formula  space group  system  theory  remark  result
(001)-oriented F6PdSb surface  Fm-3m, No. 225  8.3 Å slab  DFT (r2SCAN)  -  surface energy 0.11 J m-2
CoMn2OS5  Cm, No. 8  -  hybrid DFT (HSE06)  doubtful: it includes the strain energy of another functional's geometry  E_form -0.52 eV atom⁻¹
Al3Ga5N6P2  Cm, No. 8  -  r2SCAN+SOC  -  density of states within about 0.4 eV of the Fermi energy 0.027 states/eV per atom
BeGeHgSe4  I-4, No. 82  -  hybrid DFT (HSE06)  -  computed widest DOS gap near the Fermi level EF 1.737 eV; computed highest occupied to lowest unoccupied eigenvalue gap 1.737 eV